DFT results

Calculations on a freestanding NW (wire axis ∥ [0001], D = 1.19 nm) of Al$_3$Ni$_2$ in P$\bar{3}$m1 (Al$_{24}$Ni$_{16}$ per period, 40 atoms in total) with RPBE on rescaled r²SCAN geometries yield a density of states at the Fermi level of 0.521 states/(eV atom).
Calculations on Pd on Hf's site in monoclinic HfO2 in P21/c (charge -1, spin 1/2, about C1 symmetry, nucleus: O with 1 Pd at 1.97 Å and 2 Hf at 2.05 to 2.07 Å, 1.97 Å from the atom with the most spin) with r²SCAN on HSE06 geometries yield a quadrupole coupling eQVzz/h of ¹⁷O of -6.40 MHz and a net spin on the atom (in its Voronoi cell) of 0.012 electrons.
With DFT (r2SCAN), we obtain for a regular Hf atom (as a self-trapping site) near the interface of La-doped HfO2/SiO2 on Si(001) (in amorphous HfO$_2$, 0.7 Å from the first SiO$_2$/HfO$_2$ interface (interface 2), site coordinated by 5 O) (remark: one site in one model; shallow levels aren't counted) a stable charge across the gap of Si of 0.00 e.
With r²SCAN+rVV10//rev-vdW-DF2, we obtain for the reaction acac* → CH3C(O)CHC(CH2)O* + H* on Al/Cu-terminated θ-CuAl2(101) (acac: acetylacetonate) (remark: the same calculation in rev-vdW-DF2 missed its lab check) an activation barrier from the adsorbed reactant of 1.05 eV.
With DD-PBE0 on HSE06 geometries, we obtain for a complex of carbon replacing oxygen and carbon replacing oxygen (C$_\text{O}$–C$_\text{O}$) in monoclinic O$_2$Zr in P2$_1$/c (charge +1, spin 1/2, on the O site with 3 Zr at a mean 2.09 Å and the O site with 3 Zr at a mean 2.09 Å, about C1 symmetry, nucleus: O with 4 Zr at 2.13 to 2.34 Å, 2.74 Å from the atom with the most spin) an isotropic ¹⁷O hyperfine coupling a of -5.08 MHz, an axial ¹⁷O hyperfine coupling b (A∥ = a + 2b) of -1.94 MHz, a quadrupole coupling eQVzz/h of ¹⁷O of -0.80 MHz and a net spin on the atom (in its Voronoi cell) of 0.015 electrons.
With DFT (r2SCAN), we obtain for a complex of cadmium replacing gallium and zinc replacing gallium (Cd$_\text{Ga}$–Zn$_\text{Ga}$) in zinc-blende GaP in F$\bar{4}$3m (lowest formation energy configuration for each q) (remark: not checked against measurements) a lowest principal value of the elastic dipole (positive if it expands the crystal) (charge 0) of -4.5 eV, a middle principal value of the elastic dipole (positive if it expands the crystal) (charge 0) of 7.5 eV and a highest principal value of the elastic dipole (positive if it expands the crystal) (charge 0) of 9.5 eV.
Calculations on polar o-ZrO$_2$ with 6.25% of the cations replaced by Sn ((001) layer biaxially strained by +2%, one Zr$_{30}$Sn$_2$O$_{64}$ quasirandom cell, no configurational averaging) with DFT (PBEsol) (remark: not checked against measurements) yield a mean static permittivity (at fixed strain) of 28.5, a static permittivity normal to the film (at fixed strain) of 30.2, a mean optical permittivity of 5.48, a static permittivity along the long axis a (at fixed strain) of 22.5, a static permittivity along b (at fixed strain) of 32.8 and a static permittivity along the polar axis c (at fixed strain) of 30.2.
Calculations on an O atom (in CH5O3Si; bonded to 2 O) of the adsorbed product of the step O-SiH2Me* + O3 → O-SiHMe(OOOH)* (earlier: SiH3Me binds at O-H and loses H as H2) on α-cristobalite SiO$_2$(101) with 4.9 Q³ silanols/nm² (adsorbed at a surface density of 0.61 × 10¹⁴ per cm²) with r²SCAN ΔSCF on r²SCAN+rVV10 geometries (remark: its lab check passed, but had no case like this; the product may have lower forms) yield an initial-state part of the O 1s shift (relative to the substrate's own line) of 3.02 eV.